With r²SCAN, we obtain for Ti2Fe2CoIrAl2 in P-4m2 a calculated smallest direct gap of 0.24 eV and a calculated energy gap including spin-orbit interaction of 0.18 eV.

With HSE06, we obtain for Rb₂NpSbTe₄ in P2/m a calculated smallest direct gap of 1.70 eV.